Computed values

Q: What does DFT (r2SCAN) give for Ti4Cu3Au [P4mm]?
A: The shear modulus is 64.2 GPa, the Young's modulus is 168 GPa, the Poisson ratio is 0.31, the density is 8.10 g/cm³, the hydrostatic bulk modulus is 148 GPa and the universal anisotropy index is 0.84.

Q: What does DFT (r2SCAN) give for Tm6UO12 [R-3]?
A: The elastic constant (C15) is 6.9 GPa.